Computed values

crystal & space group & system & theory & remark & surface energy [J m-2] \\
\hline
silicon monosulfide & Pnma, No. 62 & (011) facet & r2SCAN+D4 & - & 0.22 \\
Hf$_{2}$AlSi$_{2}$ & Immm, No. 71 & (011) facet & DFT (r2SCAN) & - & 1.52 \\
LiNbO$_{2}$F$_{2}$ & P2$_{1}$, No. 4 & (011) facet & DFT (r2SCAN) & - & 0.62 \\
HgGa2O4 & Fd-3m & (311) surface & DFT (r2SCAN) & may be polar & 1.10 \\